According to HSE06-D3(BJ)//r²SCAN+rVV10 with a ωB97M-V cluster correction, the reaction O-MoCl4* + iPrOH → O-MoCl3(OiPr)* + HCl (co-reactant's ligand exchange; following O-H* + MoCl5 → O-MoCl4* + HCl; the grafted Mo is bonded to one O of the surface) on OH-terminated α-cristobalite SiO2(101), 4.9 single SiOH/nm² (A = 1.63 nm² per surface cell) (remark: r2SCAN+rVV10 missed its lab check on barriers; the path ends above the lowest product, and the step's own rise may be far lower) has an overall barrier (largest rise from any state to a later one, desorption included) of 1.19 eV.
At the r²SCAN+rVV10 on rescaled rev-vdW-DF2 geometries level, outward diffusion of O at the TiN(100) surface (1.4 O atoms/nm², from its most stable site 2.15 to 4.3 Å deep to that up to 2.15 Å deep) (remark: not checked against measurements) shows an overall barrier (without zero-point energy) of 2.15 eV.